DFT results

At the mBJ level, rhombohedral BaMnO<sub>3</sub> (barium manganese oxide) (space group #160) (+4.5% biaxial strain in the (0001) plane) shows a magnetic moment of 0.20 μB per atom.